PBEsol ΔSCF on r2SCAN+rVV10 geometries gives a surface Hf atom (bonded to 6 O, and to O of the adsorbate; 2.0 Å below the adsorbate-free surface's top heavy atom) beside intact adsorbed Mo(CO)6 on hydroxylated m-HfO2(-111) with 2.3 terminal OH, 2.3 bridging OH and 2.3 H2O per nm² (adsorbed at a surface density of 0.76 × 10¹⁴ per cm²) (remark: its lab check passed, but had no case like this; less sure for a transition metal in a compound) a Hf 4f7/2 core-level shift with respect to the substrate line of 0.30 eV.